Computed values

MgLaAg$_2$Cu$_2$ in P$\bar{3}$m1, trigonal was studied in AM05, where its electronic density of states near the Fermi level (within about 0.2 eV) equals 0.416 states/eV per atom.
Y$_2$Ni$_2$Te in P$\bar{6}$m2, hexagonal was studied in v2-sregTM, where its electronic density of states near the Fermi level (within about 0.2 eV) equals 1.172 states/eV per atom.
Within rVV10, TiNb2VN4 in Pmm2 is found to have an electronic density of states near the Fermi level (within about 0.2 eV) of 0.465 states/eV per atom.
TaNi2Ga in P4/mmm (on the lattice of VNi2Ga) was studied in HSE06, where its electronic density of states near the Fermi level (within about 0.2 eV) equals 0.529 states/eV per atom and its Fermi-surface average of v$_F$ equals 5.676 10⁵ m/s.
AuSn in P6/mmm, hexagonal was studied in TM, where its electronic density of states near the Fermi level (within about 0.2 eV) equals 0.479 states/eV per atom.
Within MN15-L, Ta$_2$Ru in P4/mmm, tetragonal is found to have an electronic density of states near the Fermi level (within about 0.2 eV) of 0.770 states/eV per atom.
Within HSE06, Ti6PtAl in Pm-3 is found to have an electronic density of states near the Fermi level (within about 0.2 eV) of 0.712 states/eV per atom, an arithmetic mean of the Voigt and Reuss shear moduli of 57.42 GPa, an E$_{VRH}$ of 152.5 GPa, a c$_{11}$ of 241.6 GPa, a c$_{12}$ of 100.5 GPa and a c$_{44}$ of 50.02 GPa.
Within LAK, AuPd in I4$_1$/amd, tetragonal is found to have an electronic density of states near the Fermi level (within about 0.2 eV) of 0.411 states/eV per atom.
CuZn$_2$Al in Pmm2, orthorhombic was studied in r2SCAN, where its electronic density of states near the Fermi level (within about 0.2 eV) equals 0.217 states/eV per atom, its Fermi-surface average of v$_F$ equals 8.814 10⁵ m/s, its direction-averaged Drude plasma frequency equals 6.617 eV and its direction-averaged resistivity scaling figure of merit (ρ$_{0λ}$) equals 12.80 10⁻¹⁶ Ω m².
Nb2W3C2N3 in P-6m2 was studied in PBEsol, where its electronic density of states near the Fermi level (within about 0.2 eV) equals 0.265 states/eV per atom, its arithmetic mean of the Voigt and Reuss shear moduli equals 219.2 GPa, its E$_{VRH}$ equals 548.3 GPa, its c$_{11}$ equals 643.3 GPa, its c$_{12}$ equals 233.2 GPa and its c$_{13}$ equals 186.6 GPa.
CdY$_3$C in Pm$\bar{3}$m, cubic was studied in r2SCAN (remark: doubtful: the average over energy may be far from the value at the Fermi level itself, and can even change the other way), where its electronic density of states near the Fermi level (within about 0.2 eV) equals 1.313 states/eV per atom.
Within PBEsol, MgCd$_2$CuO$_4$ in R3m, rhombohedral is found to have an electronic density of states near the Fermi level (within about 0.2 eV) of 0.423 states/eV per atom, a spin polarization ratio near the Fermi energy of -50.94 % and a largest single-site spin moment (m$_{max}$) of 0.382 μB.
Y$_2$ScAg$_3$ in P4/mmm, tetragonal (in the unit cell of Y$_2$ScCu$_3$) was studied in r2SCAN, where its electronic density of states near the Fermi level (within about 0.2 eV) equals 0.572 states/eV per atom, its direction-averaged Drude plasma frequency equals 5.246 eV, its intraband plasma frequency ω$_p$ (E ∥ ab) equals 5.458 eV, its c-axis Drude plasma frequency equals 4.793 eV, its direction-averaged resistivity scaling figure of merit (ρ$_{0λ}$) equals 11.06 10⁻¹⁶ Ω m² and its resistivity–mean free path product in the basal plane equals 10.33 10⁻¹⁶ Ω m².
ZrSi$_2$ (zirconium disilicide) in P6$_4$22, hexagonal was studied in rSCAN, where its electronic density of states near the Fermi level (within about 0.2 eV) equals 0.408 states/eV per atom.
Ta$_2$Mo$_2$CN in P$\bar{3}$m1, trigonal was studied in LDA, where its electronic density of states near the Fermi level (within about 0.2 eV) equals 0.569 states/eV per atom.
TiAg2 in P6/mmm was studied in HSE06, where its electronic density of states near the Fermi level (within about 0.2 eV) equals 0.661 states/eV per atom and its Fermi-surface average of v$_F$ equals 4.796 10⁵ m/s.